According to r2SCAN+rVV10 and r2SCAN, Sr2AlGeAs in P21/m has a band center of the strongest IR absorption of 276 cm^-1, an I_IR of the strongest band of 785 km/mol, a total integrated IR intensity of 1854 km/mol and a highest LO frequency of the IR-active modes of 411 cm^-1.
According to r2SCAN+U and HSE06, MnNiO7V2 in C2, No. 5 has a band center of the strongest IR absorption of 758 cm^-1, an I_IR of the strongest band of 3242 km/mol, a total integrated IR intensity of 13953 km/mol and a highest LO frequency of the IR-active modes of 1001 cm^-1.
According to r2SCAN and HSE06, F6Li2Nb in P-31m, No. 162 has a band center of the strongest IR absorption of 324 cm^-1, an I_IR of the strongest band of 1142 km/mol, a total integrated IR intensity of 3435 km/mol and a highest LO frequency of the IR-active modes of 661 cm^-1.
According to DFT (r2SCAN), AsCd2Ge2P3 in C2, No. 5 has a band center of the strongest IR absorption of 339 cm^-1, an I_IR of the strongest band of 459 km/mol, a total integrated IR intensity of 2175 km/mol and a highest LO frequency of the IR-active modes of 385 cm^-1.